Calculated properties

Q: What does DFT (LDA) give for the (010) surface of TiRuO4 (Cmmm) (6.7 Å film) (remark: doubtful: it includes the strain energy of another functional's geometry)?
A: The γ_surf is 0.95 J m⁻².

Task: estimate the DFT (LDA) result for cristobalite SiO2 (100) (P4_12_12) (t_film = 10.0 Å) (remark: doubtful: it includes the strain energy of another functional's geometry).
Answer: γ_surf 2.23 J m⁻²
When SiO2 (amorphous) is measured, the mean surface energy is 0.259 J/m² (296 K, surface enthalpy, dried precipitated silica gel, heat of solution calorimetry).

Q: What does PET-OMat-S (machine-learned potential) give for MgPb (11-20) (R-3m) (t_film = 3.6 Å)?
A: The γ_surf is 0.42 J m⁻².

Q: What does DFT (r2SCAN) give for the (11-20) surface of In2GaP3 (P3m1) (10.1 Å film)?
A: The γ_surf is 0.71 J m⁻².